Ag2ScF5 (space group No. 71), pressurized to 6 GPa; DFT-PBEsol; lowest optical phonon at the zone centre (negative if imaginary): 74.51 cm⁻¹; mean electronic relative permittivity: 3.320; long-wavelength refractive index (mean over directions): 1.822
ordered SnSb1.5As1.5 (space group No. 42); r2SCAN+SOC; density of states within about 0.4 eV of the Fermi level: 0.384 states/eV per atom
ordered Mg0.25Hg0.25Zn0.5Te (space group No. 156), -1% isotropic strain within the (0001) plane; DFT-HSE06; theoretical smallest direct gap: 1.304 eV; energy relative to the unstrained cell: 1.650 meV/atom; mean in-plane stress, positive in tension: -0.843 GPa
Ba3P2O2Se6 (space group No. 164), -1.5% isotropic strain within the (0001) plane; DFT-PBEsol (remark: without LO-TO splitting); highest zone-center phonon: 1048 cm⁻¹
La2Pd2GeAs (space group No. 187), pressurized to 2 GPa; r2SCAN+D3(BJ)-ATM+SOC; volume: 22.1 Å³ per atom
ordered Ba0.5Sr0.5TaNS2 (space group No. 107); SevenNet-0 (machine-learned potential) (remark: without LO-TO splitting); highest zone-center phonon: 1063 cm⁻¹
In2Bi2S5 (space group No. 164), in the In2Bi2Se5 lattice; r2SCAN+D4; density of states within about 0.2 eV of the Fermi level: 0.235 states/eV per atom
HgInAlTe4 (space group No. 82); PET-MAD-S 1.6 (machine-learned potential); volume: 34.9 Å³ per atom
PbGe3 (space group Cmcm), on the lattice of SnGe3; DFT-HSE06; theoretical band gap: 0.00 eV
LiZnAs (space group No. 194); DFT-r2SCAN; hole mass (harmonic mean over directions): 0.198 m_e
SrAuO2 (space group C2/m); rVV10; formation energy: -1.74 eV per atom
TaNiCo4 (space group No. 216); DFT-r2SCAN (remark: without LO-TO splitting); highest zone-center phonon: 394 cm⁻¹
LaPdMnGe2 (space group No. 119), pressurized to 10 GPa; PBEsol+DMFT; largest lasting moment of a d shell in the paramagnet: 3.069 μB; largest instantaneous moment of a d shell: 3.325 μB
Co4NiPtGa6 (space group No. 139), pressurized to 10 GPa; DFT-HSE06; density of states within about 0.4 eV of the Fermi level: 0.194 states/eV per atom
TaMoRh6 (space group No. 187); SevenNet-0 (machine-learned potential) (remark: without LO-TO splitting); highest zone-center phonon: 192 cm⁻¹
TaB2F8 (space group No. 12); rVV10 (remark: doubtful: a missing or small moment may come from starting with too little spin, or none); density of states within about 0.4 eV of the Fermi level: 0.594 states/eV per atom